Simulation summary

We ran r²SCAN on CaYPd4In2 (space group P-6m2, no. 187) and found that its D(E) averaged from about 0.2 eV below to about 0.2 eV above EF is 0.494 states/eV per atom.
We ran HSEsol on RuPtP (space group F-43m, no. 216) and found that its D(E) averaged from about 0.2 eV below to about 0.2 eV above EF is 0.258 states/eV per atom and its average Fermi velocity is 11.04 10⁵ m/s.
We ran DFT-LDA on Ga3AlAsSb3 (space group P3m1) (-1% uniaxial strain along [11-20]) and found that its D(E) averaged from about 0.2 eV below to about 0.2 eV above EF is 0.039 states/eV per atom, its strain energy per atom is 0.746 meV atom⁻¹ and its uniaxial tensile stress (negative in compression) is -0.920 GPa.
When Zr3ZnN (space group Pm-3m) is calculated with revTPSS, the D(E) averaged from about 0.2 eV below to about 0.2 eV above EF is 0.505 states/eV per atom.
When V3Cu2 (space group I4/mmm, no. 139) (at 6 gigapascals) is calculated with r²SCAN, the D(E) averaged from about 0.2 eV below to about 0.2 eV above EF is 0.680 states/eV per atom.
When YInSc2Te2 (space group P4mm, no. 99) (-0.8% (001) biaxial strain) is calculated with r2SCAN+rVV10, the D(E) averaged from about 0.2 eV below to about 0.2 eV above EF is 0.962 states/eV per atom.
When Cd5Cu (space group P4/mmm, no. 123) is calculated with MS-PBEl, the D(E) averaged from about 0.2 eV below to about 0.2 eV above EF is 0.359 states/eV per atom.
We ran DFT-LDA on YSc5Al4 (space group P4/mmm, no. 123) (remark: doubtful: the average over energy may be far from the value at the Fermi level itself, and can even change the other way) and found that its D(E) averaged from about 0.2 eV below to about 0.2 eV above EF is 0.751 states/eV per atom.
When Mg3Pd4Zn2 (space group P-3m1) is calculated with r2SCAN+SOC, the D(E) averaged from about 0.2 eV below to about 0.2 eV above EF is 0.301 states/eV per atom.
When Pt2AgSn (space group Fm-3m, no. 225) is calculated with WC, the D(E) averaged from about 0.2 eV below to about 0.2 eV above EF is 0.418 states/eV per atom and the average Fermi velocity is 8.924 10⁵ m/s.
When Zr3CdC (space group Pm-3m) is calculated with r2SCAN-L, the D(E) averaged from about 0.2 eV below to about 0.2 eV above EF is 0.547 states/eV per atom.
We ran r2SCAN-L on LaLuZrGa2 (space group I-4m2, no. 119) (at 8 gigapascals) and found that its D(E) averaged from about 0.2 eV below to about 0.2 eV above EF is 0.955 states/eV per atom.
We ran r²SCAN on B2 AuMg (space group Pm-3m) (+2.25% biaxial strain in the (001) plane) and found that its D(E) averaged from about 0.2 eV below to about 0.2 eV above EF is 0.270 states/eV per atom, its average Fermi velocity is 14.01 10⁵ m/s, its strain energy per atom is 3.143 meV atom⁻¹ and its mean in-plane normal stress in the tension-positive convention is 1.617 GPa.
When AlBAsSb (space group R3m, no. 160) is calculated with r2SCAN+rVV10 (remark: doubtful: the cell's symmetry or starting geometry may have kept it from a lower structure), the D(E) averaged from about 0.2 eV below to about 0.2 eV above EF is 0.148 states/eV per atom.
When TaRuAgCu (space group Pmmm, no. 47) is calculated with r2SCAN+rVV10, the D(E) averaged from about 0.2 eV below to about 0.2 eV above EF is 0.703 states/eV per atom and the average Fermi velocity is 3.428 10⁵ m/s.
We ran HSE12s on Pt6CdAg3 (space group Pm) and found that its D(E) averaged from about 0.2 eV below to about 0.2 eV above EF is 0.413 states/eV per atom.
We ran WC on FeRhNi4 (space group Amm2, no. 38) and found that its D(E) averaged from about 0.2 eV below to about 0.2 eV above EF is 1.003 states/eV per atom, its spin polarisation near the Fermi level is -50.66 % and its largest single-site spin moment (m_max) is 2.812 Bohr magnetons.
We ran r2SCAN+SOC on WV2Ru5 (space group Fmm2, no. 42) and found that its D(E) averaged from about 0.2 eV below to about 0.2 eV above EF is 0.915 states/eV per atom.
When Ge7C (space group Pm) is calculated with HSE12s, the D(E) averaged from about 0.2 eV below to about 0.2 eV above EF is 0.045 states/eV per atom, the Voigt–Reuss–Hill shear modulus is 65.23 GPa, the E_Hill is 156.5 GPa, the Hill-averaged Poisson ratio is 0.200, the Vickers hardness (empirical model) is 9.849 GPa and the polycrystalline P-wave velocity is 5.635 km s⁻¹.
When Sb (space group I4/mmm) is calculated with vdW-DF3-opt2, the D(E) averaged from about 0.2 eV below to about 0.2 eV above EF is 0.696 states/eV per atom and the average Fermi velocity is 13.34 10⁵ m/s.
When RuAg3 (space group P-6m2, no. 187) is calculated with r2SCAN+SOC, the D(E) averaged from about 0.2 eV below to about 0.2 eV above EF is 0.513 states/eV per atom and the largest absolute orbital contribution to an atom's magnetic moment is 0.031 Bohr magnetons.
We ran r²SCAN on AlCoRhNi (space group Pmmm, no. 47) and found that its D(E) averaged from about 0.2 eV below to about 0.2 eV above EF is 0.632 states/eV per atom, its average Fermi velocity is 3.629 10⁵ m/s, its spin polarisation near the Fermi level is -58.46 % and its largest single-site spin moment (m_max) is 2.006 Bohr magnetons.
We ran r2SCAN+SOC on Sc2NS (space group R3m, no. 160) and found that its D(E) averaged from about 0.2 eV below to about 0.2 eV above EF is 0.452 states/eV per atom and its average Fermi velocity is 3.448 10⁵ m/s.
When Ta2NbN3 (space group Amm2, no. 38) is calculated with OFR2, the D(E) averaged from about 0.2 eV below to about 0.2 eV above EF is 0.042 states/eV per atom.
When ordered Hf0.5Zr0.5Pd (space group Pmmm, no. 47) (at the lattice parameters of HfZrAu2) is calculated with SCAN+rVV10, the D(E) averaged from about 0.2 eV below to about 0.2 eV above EF is 0.976 states/eV per atom and the average Fermi velocity is 4.550 10⁵ m/s.
When MoCo2Al3 (space group P4/mmm, no. 123) is calculated with r²SCAN, the D(E) averaged from about 0.2 eV below to about 0.2 eV above EF is 0.651 states/eV per atom.
When MnFeS2 (space group P-4m2, no. 115) is calculated with vdW-DF-cx, the D(E) averaged from about 0.2 eV below to about 0.2 eV above EF is 0.965 states/eV per atom, the average Fermi velocity is 2.199 10⁵ m/s, the spin polarisation near the Fermi level is -44.89 % and the largest single-site spin moment (m_max) is 1.012 Bohr magnetons.
When CuSn2 (space group I4/mcm) is calculated with GGA-PBEsol, the D(E) averaged from about 0.2 eV below to about 0.2 eV above EF is 0.403 states/eV per atom.
We ran GGA-PBEsol on Fe3PdO (space group Pm-3m, no. 221) (at the lattice parameters of Fe3PdN) and found that its D(E) averaged from about 0.2 eV below to about 0.2 eV above EF is 0.818 states/eV per atom, its spin polarisation near the Fermi level is -83.41 % and its largest single-site spin moment (m_max) is 2.391 Bohr magnetons.
When NaO3 (space group P2_1, no. 4) is calculated with MS1, the D(E) averaged from about 0.2 eV below to about 0.2 eV above EF is 1.154 states/eV per atom.
When CaCuC2 (space group Amm2, no. 38) is calculated with vdW-DF3-opt1, the D(E) averaged from about 0.2 eV below to about 0.2 eV above EF is 0.312 states/eV per atom and the average Fermi velocity is 4.355 10⁵ m/s.
We ran GGA-PBEsol on Ti (space group Fddd) and found that its D(E) averaged from about 0.2 eV below to about 0.2 eV above EF is 1.992 states/eV per atom and its average Fermi velocity is 2.414 10⁵ m/s.